Relaxed structures from a DFT study of the reaction CH3OH* → CH3* + OH* on Ru(10-15) precovered with 8.9 O per nm²

They can include metastable forms and reference structures, such as a clean host or a free molecule. Learned potentials proposed many of the starting structures, and made any amorphous part.

A slab (O12Ru80), relaxed in rev-vdW-DF2 with the first 40 atoms held:
92
Lattice="12.5651 0 0 -1.1695 10.7792 0 0 0 25" pbc="T T F"
Ru 6.883 0.747 6
Ru 6.591 3.442 6
Ru 6.299 6.136 6
Ru 6.006 8.831 6
Ru 0.308 0.034 6.134
Ru 0.016 2.728 6.134
Ru -0.276 5.423 6.134
Ru -0.569 8.118 6.134
Ru 4.544 1.856 6.803
Ru 4.252 4.551 6.803
Ru 3.96 7.246 6.803
Ru 3.667 9.941 6.803
Ru 10.535 1.143 6.937
Ru 10.242 3.838 6.937
Ru 9.95 6.533 6.937
Ru 9.657 9.227 6.937
Ru 2.498 0.271 7.607
Ru 2.205 2.966 7.607
Ru 1.913 5.661 7.607
Ru 1.621 8.355 7.607
Ru 8.196 2.252 7.741
Ru 7.903 4.947 7.741
Ru 7.611 7.642 7.741
Ru 7.318 10.337 7.741
Ru 0.159 1.381 8.411
Ru -0.134 4.075 8.411
Ru -0.426 6.77 8.411
Ru -0.718 9.465 8.411
Ru 6.149 0.667 8.544
Ru 5.857 3.362 8.544
Ru 5.564 6.057 8.544
Ru 5.272 8.752 8.544
Ru 10.385 2.49 9.214
Ru 10.092 5.185 9.214
Ru 9.8 7.88 9.214
Ru 9.508 10.574 9.214
Ru 3.81 1.777 9.348
Ru 3.518 4.471 9.348
Ru 3.225 7.166 9.348
Ru 2.933 9.861 9.348
Ru 8.384 0.917 10.025
Ru 8.048 3.6 9.973
Ru 7.768 6.3 10.01
Ru 7.461 8.983 9.973
Ru 1.779 0.163 10.135
Ru 1.455 2.894 10.104
Ru 1.189 5.547 10.139
Ru 0.869 8.291 10.11
Ru 5.978 2.023 10.78
Ru 5.672 4.676 10.822
Ru 5.104 10.091 10.802
Ru 11.688 4.01 10.896
Ru 11.408 6.691 10.948
Ru 5.345 7.408 10.853
Ru 11.11 9.378 10.898
Ru 11.964 1.303 10.955
Ru 3.953 0.419 11.619
Ru 3.651 3.139 11.644
Ru 3.375 5.811 11.575
Ru 3.088 8.511 11.637
Ru 9.691 2.38 11.755
Ru 9.405 5.128 11.808
Ru 9.114 7.801 11.812
Ru 8.794 10.549 11.754
Ru 1.607 1.512 12.327
Ru 1.036 6.885 12.334
Ru 7.501 0.823 12.506
Ru 7.246 3.499 12.509
Ru 1.232 4.269 12.48
Ru 6.905 6.2 12.512
Ru 6.695 8.912 12.474
Ru 0.635 9.694 12.479
Ru 12.165 0.069 13.213
Ru 11.884 2.563 13.245
O 9.089 3.651 13.181
Ru 11.636 5.452 13.214
O 8.684 6.4 13.232
Ru 11.345 7.965 13.237
O 8.507 9.187 13.191
Ru 5.387 1.923 13.253
O 2.564 2.964 13.325
Ru 5.084 4.566 13.328
O 1.94 8.354 13.274
Ru 4.506 10.102 13.339
Ru 4.789 7.38 13.403
O 0.188 4.103 14.211
O -0.406 9.532 14.21
O 6.611 0.831 14.378
O 4.739 5.831 14.609
O 11.286 6.677 14.646
O 11.792 1.281 14.652
O 4.542 8.766 14.675
